lead tetraborate in Pmn2$_1$, substitutional gallium on the lead site, 1 out of 4
functional: r²SCAN
substitution energy: 1.64 eV

NaLiC2N2 in Pmc21
functional: LDA
remark: doubtful
mean electron mass: 5.49 electron masses

NiLi$_2$O$_2$(0001) surface in P$\bar{3}$m1, film thickness 9.9 Å
functional: HSE12s
largest spin moment on one atom: 1.751 μB

PdBaO$_3$(11$\bar{2}$0) surface in P6$_3$mc, film thickness 5.7 Å
functional: HSE
computed smallest direct gap: 3.428 eV

Cd$_2$Cs$_2$SPo$_2$ in C2/m
functional: GGA-PBEsol
volume: 38.0 Å³ per atom

Pd$_5$CuBa$_2$O$_8$ in P$\bar{4}$m2
functional: PBEsol+DMFT
largest lasting moment of a d shell in the paramagnet: 0.139 μB
largest instantaneous moment of a d shell: 0.979 μB
mass enhancement of the quasiparticles: 1.267

FeSc$_3$Si$_3$ in C2/m, substitutional cobalt on the iron site, 1 out of 6
functional: r²SCAN
density of states within about 0.4 eV of the Fermi level: 0.573 states/eV per atom

Sn$_4$CuAuPd in P2/m
functional: PET-MAD-S 1.6 (machine-learned potential)
volume: 21.8 Å³ per atom

Zn$_3$Sr in Pmmn, substitutional magnesium on the zinc site (site 1 of 2), doped with 16.7% magnesium
functional: GGA-PBEsol
density of states within about 0.4 eV of the Fermi level: 0.531 states/eV per atom

Cd$_5$PbS$_3$Se$_3$ in Cm, neutral lithium in an interstitial position, 36-site supercell
functional: HSE
remark: doubtful: the k-mesh, or the interpolation on it, may be too coarse
computed widest gap near the Fermi level: 1.482 eV
net spin moment of the cell: 1 μB
largest spin moment on one atom: 0.036 μB

VRh in P4/mmm, Co substituting for V, 1 in 16
functional: PBEsol+DMFT
largest lasting moment of a d shell in the paramagnet: 0.711 μB
largest instantaneous moment of a d shell: 1.959 μB

MgHg2Zn2Se5 in I-4m2, Cd substituting for Mg, 1 in 5
functional: r²SCAN
substitution energy: 1.41 eV